Crystal; Symmetry; Case; Method; Result
Al1 O6 Pb2 Ta1; No. 38; on the lattice of ScPb2TaO6; PBE; "average distance from each atom to its closest neighbor 2.027 Å; average of the 6 shortest interatomic distances from the Al site 2.097 Å"
Bi2 Ge1 S2 Te2; -; 2D sheet, +3.2% uniaxial strain in its plane, at right angles to a shortest lattice vector; PBEsol; "average distance from each atom to its closest neighbor 2.816 Å; thickness between the outermost atoms 10.58 Å; shortest bond length from S to its first coordination sphere 2.512 Å; longest S–X distance (X = first-shell neighbor) 2.765 Å; transverse in-plane strain ε_trans -1.126 %"
S4 Sn1 Ti1; -; 2D sheet, -1% biaxial strain in its plane; PBE; "average distance from each atom to its closest neighbor 2.478 Å; thickness between the outermost atoms 2.932 Å; shortest bond length from Sn to its first coordination sphere 2.540 Å; longest Sn–X distance (X = first-shell neighbor) 2.612 Å"
Mo2 Nb1 O8 Ti1; No. 71; on the lattice of TiV2NbO8; PBEsol; "average distance from each atom to its closest neighbor 1.928 Å; average of the 6 shortest interatomic distances from the Mo site 1.987 Å"
YZnIn; Imma; +3% uniaxial strain along [010], other dimensions held; PBE; "average distance from each atom to its closest neighbor 2.994 Å; shortest bond length from In to its first coordination sphere 2.894 Å; longest In–X distance (X = first-shell neighbor) 3.427 Å"
CoPtCu2; Pmmm; on the lattice of CoPtNi2; PBEsol; "average distance from each atom to its closest neighbor 2.478 Å; average of the 12 shortest interatomic distances from the Cu site 2.551 Å"
N2 Sn1 Zn1; No. 156; on the lattice of ZnGeN2; PBE; "average distance from each atom to its closest neighbor 1.956 Å; average of the 4 shortest interatomic distances from the Sn site 2.023 Å"
Mo1 S2 Se2 Sn1; -; 2D sheet; r²SCAN; "average distance from each atom to its closest neighbor 2.486 Å; thickness between the outermost atoms 3.107 Å; cell length a 3.566 Å; lattice parameter b 6.556 Å; average of the 6 shortest interatomic distances from the Mo site 2.514 Å"
face-centered cubic Cu; -; +2.4% uniaxial strain along [111], other dimensions held; LDA; "average distance from each atom to its closest neighbor 2.492 Å; shortest bond length from Cu to its first coordination sphere 2.492 Å; longest Cu–X distance (X = first-shell neighbor) 2.532 Å"
AlBAs2; Cm; +1.5% biaxial strain in the (001) plane, other dimensions held; PBEsol; "average distance from each atom to its closest neighbor 2.152 Å; shortest bond length from As to its first coordination sphere 1.963 Å; longest As–X distance (X = first-shell neighbor) 2.634 Å"
open-framework Si (Si24); No. 63; +3% biaxial strain in the (100) plane, other dimensions held; PBEsol; "average distance from each atom to its closest neighbor 2.384 Å; shortest bond length from Si to its first coordination sphere 2.382 Å; longest Si–X distance (X = first-shell neighbor) 2.440 Å"
CdZnTe2; R3m; +1.2% shear strain between [1-100] and [0001]; PBEsol; "average distance from each atom to its closest neighbor 2.678 Å; shortest bond length from Te to its first coordination sphere 2.630 Å; longest Te–X distance (X = first-shell neighbor) 2.800 Å"
Pt1 Se8 Sn3; No. 164; +2% biaxial strain in the (0001) plane, other dimensions held; rev-vdW-DF2; "average distance from each atom to its closest neighbor 2.720 Å; shortest bond length from Se to its first coordination sphere 2.574 Å; longest Se–X distance (X = first-shell neighbor) 2.774 Å"
Al2 Cu1 Ru1; No. 67; +4.5% shear strain between [010] and [001]; PBE; "average distance from each atom to its closest neighbor 2.555 Å; shortest bond length from Ru to its first coordination sphere 2.568 Å; longest Ru–X distance (X = first-shell neighbor) 3.187 Å"
NbSSe; -; sheet, -1.5% biaxial strain in its plane; PBEsol; "average distance from each atom to its closest neighbor 2.488 Å; thickness between the outermost atoms 3.257 Å; shortest bond length from S to its first coordination sphere 2.440 Å; longest S–X distance (X = first-shell neighbor) 2.440 Å"
Mo1 Sb2; No. 58; on the lattice of CrSb2; PBE; "average distance from each atom to its closest neighbor 2.679 Å; average of the 6 shortest interatomic distances from the Mo site 2.688 Å"
Cd1 Sn1 Te2; No. 166; +2.25% shear strain between [0001] and [11-20]; PBEsol; "average distance from each atom to its closest neighbor 3.014 Å; shortest bond length from Sn to its first coordination sphere 3.100 Å; longest Sn–X distance (X = first-shell neighbor) 3.138 Å"
Al2 Cu1 Ni1; No. 123; +3.6% biaxial strain in the (001) plane, other dimensions held; PBEsol; "average distance from each atom to its closest neighbor 2.556 Å; shortest bond length from Cu to its first coordination sphere 2.612 Å; longest Cu–X distance (X = first-shell neighbor) 2.612 Å"
Ag3 Li4 Na1 S4; No. 215; +2% biaxial strain in the (001) plane, other dimensions held; PBE; "average distance from each atom to its closest neighbor 2.644 Å; shortest bond length from Li to its first coordination sphere 2.616 Å; longest Li–X distance (X = first-shell neighbor) 2.672 Å"
Al1 B1 Hf6 Sb1; No. 174; on the lattice of Ti6AlBSb; PBE; "average distance from each atom to its closest neighbor 2.573 Å; average distance from the Hf site to its first coordination shell 2.891 Å"
Ba2 Nb1 O6 Ti1; No. 123; +2% biaxial strain in the (110) plane, other dimensions held; PBEsol; "average distance from each atom to its closest neighbor 2.200 Å; shortest bond length from Ti to its first coordination sphere 2.039 Å; longest Ti–X distance (X = first-shell neighbor) 2.070 Å"
Al1 Ga1 In1 N3; No. 9; +1.6% uniaxial strain along [010], other dimensions held; PBE; "average distance from each atom to its closest neighbor 1.972 Å; shortest bond length from Ga to its first coordination sphere 1.984 Å; longest Ga–X distance (X = first-shell neighbor) 1.991 Å"
Fe7Co4Pd3; P4/mmm; on the lattice of Fe7Co4Ni3; PBE; "average distance from each atom to its closest neighbor 2.463 Å; average of the 12 shortest interatomic distances from the Pd site 2.636 Å"
Al2 As3 B1 Ga1 N1; No. 38; on the lattice of Al2GaBNP3; PBEsol; "average distance from each atom to its closest neighbor 1.959 Å; average distance from the As site to its first coordination shell 2.034 Å"
ordered InAl0.5Ga0.5O3; No. 146; +2.4% biaxial strain in the (0001) plane, other dimensions held; PBEsol; "average distance from each atom to its closest neighbor 2.011 Å; shortest bond length from Ga to its first coordination sphere 2.009 Å; longest Ga–X distance (X = first-shell neighbor) 2.119 Å"
cubic SrTiO3; No. 221; +4.5% biaxial strain in the (001) plane, other dimensions held; PBEsol; "average distance from each atom to its closest neighbor 2.157 Å; shortest bond length from Sr to its first coordination sphere 2.817 Å; longest Sr–X distance (X = first-shell neighbor) 2.879 Å"
Nb1 O8 V3; No. 65; +1.12% shear strain between [001] and [010]; PBEsol; "average distance from each atom to its closest neighbor 1.931 Å; shortest bond length from V to its first coordination sphere 1.900 Å; longest V–X distance (X = first-shell neighbor) 1.968 Å"
Sc2Ge2Te5; P-3m1; +2.4% uniaxial strain along [11-20], other dimensions held; rev-vdW-DF2; "average distance from each atom to its closest neighbor 2.921 Å; shortest bond length from Te to its first coordination sphere 2.846 Å; longest Te–X distance (X = first-shell neighbor) 3.097 Å"
N4 Nb1 Ti3; No. 139; +1% biaxial strain in the (110) plane, other dimensions held; PBE; "average distance from each atom to its closest neighbor 2.148 Å; shortest bond length from Ti to its first coordination sphere 2.130 Å; longest Ti–X distance (X = first-shell neighbor) 2.169 Å"
CdI2-type FeBr2; No. 164; on the lattice of CoBr2; rev-vdW-DF2; "average distance from each atom to its closest neighbor 2.598 Å; average of the 6 shortest interatomic distances from the Fe site 2.598 Å"
orthorhombic CsPbBr3; Pnma; +2% uniaxial strain along [100], other dimensions held; r²SCAN; "average distance from each atom to its closest neighbor 3.126 Å; shortest bond length from Pb to its first coordination sphere 2.871 Å; longest Pb–X distance (X = first-shell neighbor) 3.242 Å"
Ca2Si3C; R32; +2.4% uniaxial strain along [1-100], other dimensions held; PBE; "average distance from each atom to its closest neighbor 2.315 Å; shortest bond length from Si to its first coordination sphere 1.976 Å; longest Si–X distance (X = first-shell neighbor) 1.985 Å"